Computed values

Task: estimate the HSE06+D3 result for Bi2SnSe4 [R-3m, #166].
Answer: computed VBM–CBM gap 0.52 eV